Within GGA-PBEsol, antisite disorder in PtAl2 (Fm-3m) (long-range order parameter 0.74, where 1 is ordered and 0 random) is found to have a minimum Pt–Pt nearest-neighbor distance of 2.59 Å, a shortest Pt–Al distance of 2.36 Å and a minimum Al–Al nearest-neighbor distance of 2.58 Å.